DFT results

Q: What does SevenNet-l3i5 (machine-learned potential) give for ScZnInO$_{4}$ (space group #160)?
A: The E$_{form}$ is -2.18 eV/atom.

Task: estimate the PBE+D3(BJ) result for 1T-titanium diselenide (space group #164) ((0001) biaxial strain, ε = +1.5%).
Answer: out-of-plane strain normal to (0001) -0.746 %

Q: What does PBE give for Ta$_{5}$WC$_{6}$ (space group #65) ([001] axis strained uniaxially by -1%)?
A: The largest W–ligand distance in the first coordination shell is 2.239 angstrom and the average lateral strain is 0.117 %.

Q: What does PBEsol give for YScN$_{2}$ (space group #12) ((001) biaxial strain, ε = +1%)?
A: The volume per atom is 13.0 Å³ per atom.

Q: What does PBE+D3(BJ) give for Bi3Te2Se (space group P3m1) (-3% uniaxial strain along [1-100])?
A: The volume per atom is 31.6 Å³ per atom.

Task: estimate the PBEsol result for hafnium monosilicide (space group #65) (cell parameters taken from TiSi) (remark: doubtful).
Answer: electronic density of states near the Fermi level (within about 0.2 eV) 0.324 states/eV per atom

Q: What does PBE+D3(BJ) give for V2WMoS8 (space group Pmm2) (-1.6% biaxial strain in the (010) plane) (remark: doubtful)?
A: The electronic density of states near the Fermi level (within about 0.4 eV) is 0.462 states/eV per atom.

Q: What does GFN1-xTB (tight binding) give for SnGe (space group #160) ((0001) biaxial strain, ε = +1%)?
A: The E(ε) − E(0) is 1.610 meV/atom and the mean in-plane stress σ$_{∥}$ (positive = tensile) is 0.801 GPa.

Task: estimate the PBEsol result for CrAsBr (space group #187) (cell parameters taken from MoAsBr).
Answer: electronic density of states near the Fermi level (within about 0.2 eV) 1.014 states/eV per atom, spin polarisation of the electronic states near the Fermi level 1.64 % and maximum spin magnetic moment on a single atom 3.072 Bohr magnetons

Q: What does PET-OMat-S (machine-learned potential) give for CeNiSn (space group #62) (Pnma starting geometry)?
A: The ΔE (vs. P63/mmc phase) is -59.79 meV/atom.

Task: estimate the PBEsol result for Rh2O3(II)-type gallium oxide.
Answer: incompressibility 221 GPa
In the lab, Ga2O3 (β, C2/m) shows a bulk modulus of 185 GPa (single crystal).

Q: What does WC give for SbCrN (space group #129)?
A: The electronic density of states near the Fermi level (within about 0.2 eV) is 0.591 states/eV per atom, the spin polarisation of the electronic states near the Fermi level is 20.70 % and the maximum spin magnetic moment on a single atom is 0.118 Bohr magnetons.

Q: What does PBEsol give for WMo3 (space group Cmmm)?
A: The softest optical mode frequency at q = 0 (negative if unstable) is 103.6 1/cm.

Q: What does MACE-MPA-0 (machine-learned potential) give for SbO (space group #221)?
A: The longitudinal wave velocity of the polycrystalline aggregate is 4.853 km s⁻¹, the v$_{t}$ (polycrystal) is 2.053 km s⁻¹ and the Debye characteristic temperature from elastic data is 268.6 K.

Q: What does PBEsol give for Y$_{2}$TaNbO$_{8}$ (space group #5) ((001) biaxial strain, ε = -1%) (remark: doubtful)?
A: The average electron effective mass is 2.02 m₀.

Q: What does PBEsol give for Ta$_{3}$NbNi$_{8}$ (space group #156)?
A: The E$_{form}$ is -0.25 eV/atom.